Simulation summary

With rev-vdW-DF2, we obtain for Ag<sub>2</sub>NaInBr<sub>4</sub> [P2/m, no. 10] (remark: doubtful: it includes the strain energy of another functional's geometry) an E<sub>f</sub> of -0.9 eV/atom.
With GFN1-xTB (tight binding), we obtain for 1T-titanium(IV) sulfide ([11-20], [1-100] shear strain component = +3.38%) a lowest ω<sub>opt</sub>(Γ) (< 0 if imaginary) of 217.2 1/cm.